Calculated properties

* InK₄Br₅ (space group I4/m), (001) face, 13.1 Å film: PBEsol+D3 ionization potential 5.13 eV
* InCuMg₂S₄ (space group I4̄2m), (100) face, 5.6 Å film: r2SCAN ionization potential 4.95 eV
* Cd2Hg2ZnS5 (space group Cm), (010) surface, 8.1 Å film: SOGGA ionization potential 5.74 eV
* HfTiS2Se2 (space group P2/m), sheet, 2 layers: r2SCAN ionization potential 5.78 eV
* Ag₂BaTe₂ (space group Pnma), (010) face, 6.9 Å film: r2SCAN ionization potential 4.18 eV
* HfTiPt2Se8 (space group C2), sheet, 1 layer: TASK (remark: doubtful: the result may have an error that comes from the set-up or the analysis) ionization potential 5.73 eV
* BeZnS2 (space group Pna21), (100) surface, 12.4 Å film: r2SCAN+D3(BJ) ionization potential 6.44 eV
* IrYCa, (110) film, about 7 Å thick: SCAN+rVV10 ionization potential 3.24 eV
* Li4IrO4 (space group I4/m), (101) surface, 9.8 Å film: r2SCAN (remark: not the ground state) ionization potential 4.43 eV
* InB₂P₂As (space group P3m1), (112̄0) face, 7.0 Å film: HISS (remark: doubtful: this k-mesh is coarse for a metal) ionization potential 5.60 eV
* Al₂Ga₃P₄Sb (space group R3m), (112̄0) face, 7.9 Å film: r2SCAN ionization potential 5.33 eV
* TiCaF₆ (space group C2/m), (010) face, 11.6 Å film: LDA ionization potential 8.93 eV
* ZrSSe (space group Pmn21), sheet, 1 layer: rVV10 ionization potential 6.04 eV
* BaAgP (space group P63/mmc), (11-20) surface, 11.1 Å film: PBEsol ionization potential 3.42 eV
* SnAg₂BaS₂Se₂ (space group C2), (100) face, 8.2 Å film: HSE06 ionization potential 5.79 eV
* Mg₂SrH₆ (space group P3̄1m), (101̄1) face, 10.0 Å film: PBEsol ionization potential 5.23 eV
* Sn2Ge3Se4Te (space group Cm), (010) surface, 4.1 Å film: r2SCAN ionization potential 5.02 eV
* VGaO3 (space group Cmcm), (010) surface, 12.1 Å film: r2SCAN (remark: not the ground state; doubtful: the cells may be in different spin or electronic states, so their differences needn't come from the stated change) ionization potential 4.04 eV
* AcAt₃, (0001) film, about 12 Å thick, with Br for the outermost At: r2SCAN-L ionization potential 5.21 eV
* YFrO₂ (space group P6₃/mmc), (112̄0) face, 3.5 Å film: HISS ionization potential 5.31 eV
* PbSr₃Te₄ (space group P4/mmm), (110) face, 9.8 Å film: LDA ionization potential 4.65 eV
* MnO2 (space group I4/m), (110) surface, 20.6 Å film: HSE06 (remark: not the ground state) ionization potential 8.52 eV
* GaCdNO (space group Pca2₁), (110) face, 8.9 Å film: LDA ionization potential 5.72 eV
* NiInO₃ (space group Pnma), (001) face, 5.1 Å film: HSE06 ionization potential 7.19 eV
* Cs₂NH₅ (space group Cm), (010) face, 10.9 Å film: sX-LDA ionization potential 3.59 eV
* Sc4N2Se3 (space group C2/m), (010) surface, 5.5 Å film: PBEsol ionization potential 4.26 eV
* LiRhSe2 (space group P-3m1), (10-10) surface, 6.5 Å film: MS2 ionization potential 5.56 eV
* SbSe₂ (space group C2/m), sheet, 1 layer: rVV10 ionization potential 5.25 eV
* AlGa₃Sc₂N₆ (space group C2/m), (100) face, 9.1 Å film: HSE06 ionization potential 4.74 eV
* ScSr₂SbO₆ (space group P2₁/c), (010) face, 5.7 Å film: HSE12s ionization potential 6.12 eV
* VAlO₄ (space group Cmcm), (110) face, 4.5 Å film: WC ionization potential 8.31 eV
* Zn₃CdSe₂Te₂ (space group P3m1), (112̄0) face, 4.2 Å film: HSE06 ionization potential 6.36 eV